Computed values

When SiSeS (space group Pccm) is calculated with r²SCAN+D3(BJ), the formation enthalpy is -0.6 eV/atom. Experiment gives unstrained MgSiO3 (phase not stated) a density of 3.19 g/cm³ (monoclinic). We ran HSE06 on MgSiO3 post-perovskite (space group Cmcm) (+1.2% uniaxial strain along [100]) and found that its length of lattice vector a is 2.711 Å, its lattice parameter b is 9.075 Å, its c is 6.629 Å, its ρ$_{calc}$ is 4.088 g/cm³, its average nearest-neighbor distance ⟨d$_{NN}$⟩ is 1.843 Å and its shortest Si–X distance (X in the first shell) is 1.782 Å. We ran PET-OMAD-S (machine-learned potential) on InSn$_3$N (space group Pm$\bar{3}$m) and found that its formation enthalpy is 0.3 eV/atom. When Lu2Mo2C3 (space group C2/m) (-1.5% biaxial strain in the (001) plane) is calculated with PBEsol+SOC, the density of states within about 0.2 eV of the Fermi energy is 0.304 states/eV per atom. We ran r2SCAN on AlNiPdHf (space group P6$_3$mc) and found that its V/N is 15 Å^3/atom. We ran HSE06 on RbIF$_6$ (space group R$\bar{3}$m) and found that its calculated bandgap is 5.0 eV. We ran PBEsol on MoPO5 (space group C2/c, No. 15) (P = 4 GPa) and found that its net magnetization is 0.1 μB/atom. We ran r2SCAN on H8N2ClF (space group F-43m) and found that its calculated bandgap is 6.2 eV. We ran HSE06+D3(BJ) on LuIBr (space group P2$_1$/m) and found that its calculated bandgap is 0.0 eV. We ran r2SCAN on Cu2HgGeSe2Te2 (space group Amm2) (+3.6% uniaxial strain along [100]) and found that its first-shell Cu bond distance (max.) is 2.602 Å and its average transverse strain is -1.190 %. When CoIrRu$_4$ (space group P3m1) (-1.6% [11$\bar{2}$0] uniaxial strain) is calculated with vdW-DF2, the density of states within about 0.2 eV of the Fermi energy is 0.910 states/eV per atom, the spin polarization P close to the Fermi level is -3.05 % and the maximum atom-resolved spin moment is 1.255 μB. We ran PBEsol on Zn$_2$CaO$_3$ (space group I$\bar{4}$m2) and found that its wavenumber of the lowest-lying optical phonon at the Brillouin zone centre (negative if imaginary) is 110.6 cm^-1, its orientationally averaged electronic relative permittivity ε$_r$,∞ is 4.330 and its zero-frequency electronic refractive index (directional average) is 2.081. When Ruddlesden–Popper Ti$_2$Sr$_3$O$_7$ (space group I4/mmm) (+1.5% (100) biaxial strain, out-of-plane dimension fixed) is calculated with MACE-MPA-0+D3(BJ) (machine-learned potential), the strain-induced change in total energy is 6.067 meV per atom and the avg. in-plane stress (+ = tension) is 4.769 GPa. When ordered Ba$_2$Ir$_2$GaSi$_{0.5}$Ge$_{0.5}$ (space group I4mm) is calculated with PET-OMat-S (machine-learned potential), the V/N is 28 Å^3/atom. When Ba5Sn (space group P4/mmm) (on the lattice of Ba5Ga) is calculated with PBEsol, the bulk modulus B is 12 GPa. When GaCu$_2$Y$_2$ (space group Cmmm) is calculated with BEEF-vdW, the formation enthalpy is -0.4 eV/atom.